Simulation summary

crystal & case & method & remark & E$_{seg}$ relative to a substitutional site in bulk Ir (negative if bound) [eV] \\
\hline
Mn-doped Σ9 (114)[1$\bar{1}$0] symmetric tilt grain boundary of fcc Ir & substituting for Ir 1.7 Å from the boundary plane, one solute atom per 1.25 nm² & r2SCAN meta-GGA & this method missed its lab check & -0.11 \\